Simulation summary

HSE06 on r2SCAN geometries run on amorphous In-Ga-Zn oxide (In:Ga:Zn = 1:2:1), Ga atom (bonded to 4 O; 3.38 Å from the defect) at an O vacancy holding one H (charge -1; as H on metal; the missing O was bonded to 1 In, 1 Ga and 1 Zn; nearest metals Zn at 1.7 Å, Ga at 1.9 Å, In at 2.6 Å, Ga at 3.0 Å and Ga at 3.4 Å) (remark: such values missed their lab check; a learned potential made the glass; it may ionize in a larger cell; metals trap two of the electrons, and in HSE06 such forms are almost never as stable as charge +1) finished: quadrupole coupling C_Q of ⁷¹Ga = 12.2 MHz
HSE06 on r2SCAN geometries run on amorphous Ga-Zn-O with Ga:Zn = 1:2, Ga atom (bonded to 4 O; 3.47 Å from the defect) at interstitial H (charge -1; as a hydroxyl; nearest metals Ga at 2.3 Å, Zn at 2.4 Å, Zn at 2.6 Å, Zn at 2.7 Å and Zn at 3.0 Å) (remark: such values missed their lab check; a learned potential made the glass; metals trap two of the electrons, and in HSE06 such forms are almost never as stable as charge +1; includes a lasting rearrangement of the glass) finished: quadrupole coupling C_Q of ⁷¹Ga = 15.1 MHz
r²SCAN run on amorphous indium gallium zinc oxide with an atomic ratio of In:Ga:Zn = 3:2:1, Ga atom (bonded to 4 O; to 5 O without the defect; 2.22 Å from the defect) at an O vacancy (charge +2; the missing O was bonded to 1 In and 2 Ga; nearest metals In at 1.9 Å, Ga at 2.2 Å, Ga at 2.7 Å, Ga at 3.4 Å and Ga at 3.5 Å) (remark: such values missed their lab check; a learned potential made the glass; includes a lasting rearrangement of the glass) finished: quadrupole coupling C_Q of ⁷¹Ga = 19.2 MHz, field-gradient asymmetry η = 0.51
r²SCAN run on amorphous In-Ga oxide (In:Ga = 2:1), Ga atom (neighbours O at 1.94, 1.95, 1.98, 1.98 and 1.99 Å; H at 1.83 Å; nearest metal In at 2.86 Å; 1.83 Å from the defect) at an O vacancy holding one H (charge +1; as H on metal; the missing O was bonded to 2 In and 1 Ga; nearest metals In at 1.9 Å, Ga at 2.0 Å, In at 2.5 Å, In at 3.4 Å and In at 3.4 Å) (remark: such values missed their lab check; a learned potential made the glass) finished: quadrupole coupling C_Q of ⁷¹Ga = -7.0 MHz, field-gradient asymmetry η = 0.62
HSE06 on r2SCAN geometries run on amorphous Ga-Zn-O with Ga:Zn = 2:1, Ga atom (bonded to 4 O; 2.52 Å from the defect) at an O vacancy holding one H (charge +1; as H on metal; the missing O was bonded to 2 Ga and 1 Zn; nearest metals Ga at 1.9 Å, Zn at 2.0 Å, Ga at 2.5 Å, Ga at 2.5 Å and Zn at 3.5 Å) (remark: such values missed their lab check; a learned potential made the glass; includes a lasting rearrangement of the glass) finished: quadrupole coupling C_Q of ⁷¹Ga = 13.5 MHz
HSE06 on r2SCAN geometries run on amorphous Ga-Zn-O with Ga:Zn = 1:5, Ga atom (bonded to 4 O at 1.81 to 1.88 Å) (the higher in coupling of 2 such), defect-free, quenched sample 5 (remark: such values missed their lab check; a learned potential made the glass) finished: quadrupole coupling C_Q of ⁷¹Ga = 16.9 MHz
LAK on r2SCAN geometries run on amorphous In-Ga-O with In:Ga = 1:1, Ga atom (bonded to 4 O; to 5 O without the defect; 2.22 Å from the defect) at an O vacancy (charge +2; the missing O was bonded to 1 In and 2 Ga; nearest metals Ga at 2.2 Å, Ga at 2.3 Å, In at 2.5 Å, Ga at 2.8 Å and Ga at 3.6 Å) (remark: such values missed their lab check; a learned potential made the glass) finished: quadrupole coupling C_Q of ⁷¹Ga = -30.0 MHz
LAK on r2SCAN geometries run on amorphous indium gallium zinc oxide with an atomic ratio of In:Ga:Zn = 2:3:1, Ga atom (bonded to 5 O; to 4 O without the defect; 3.92 Å from the defect) at interstitial H (charge -1; as a hydroxyl; nearest metals Zn at 2.3 Å, Zn at 2.4 Å, In at 2.6 Å, Ga at 2.6 Å and Ga at 2.7 Å) (remark: such values missed their lab check; a learned potential made the glass; metals trap two of the electrons, and in HSE06 such forms are almost never as stable as charge +1; includes a lasting rearrangement of the glass; the sign means little, as η is near 1) finished: quadrupole coupling C_Q of ⁷¹Ga = -15.8 MHz
r²SCAN run on amorphous Ga-Zn-O with Ga:Zn = 5:1, Ga atom (bonded to 4 O; 3.54 Å from the defect) at an O vacancy holding two H (charge 0; as two H on metals; the missing O was bonded to 3 Ga; nearest metals Ga at 1.7 Å, Ga at 1.9 Å, Ga at 2.3 Å, Ga at 3.3 Å and Ga at 3.4 Å) (remark: such values missed their lab check; a learned potential made the glass) finished: quadrupole coupling C_Q of ⁷¹Ga = 12.8 MHz, field-gradient asymmetry η = 0.48
r²SCAN run on amorphous In-Ga oxide (In:Ga = 1:5), Ga atom (bonded to 4 O; 3.57 Å from the defect) at interstitial H (charge -1; as a hydroxyl; nearest metals Ga at 2.4 Å, Ga at 2.5 Å, In at 2.6 Å, Ga at 3.0 Å and Ga at 3.1 Å) (remark: such values missed their lab check; a learned potential made the glass; metals trap two of the electrons, and in HSE06 such forms are almost never as stable as charge +1) finished: quadrupole coupling C_Q of ⁷¹Ga = -17.3 MHz, field-gradient asymmetry η = 0.65
HSE06 on r2SCAN geometries run on amorphous In-Ga-Zn oxide (In:Ga:Zn = 1:1:2), Ga atom (bonded to 4 O; 3.73 Å from the defect) at an O vacancy with one H 3.7 Å away (charge -1; as H on metal; the missing O was bonded to 2 Ga and 1 Zn; the metals nearest to the vacant site are Zn at 1.4 Å, In at 1.9 Å, Zn at 2.3 Å, Ga at 3.0 Å and Zn at 3.3 Å) (remark: such values missed their lab check; a learned potential made the glass; metals trap two of the electrons, and in HSE06 such forms are almost never as stable as charge +1) finished: quadrupole coupling C_Q of ⁷¹Ga = -11.3 MHz
HSE06 on r2SCAN geometries run on amorphous Ga2O3, Ga atom (bonded to 4 O at 1.78 to 1.89 Å), defect-free, quenched sample 8 (remark: such values missed their lab check; a learned potential made the glass) finished: quadrupole coupling C_Q of ⁷¹Ga = -24.6 MHz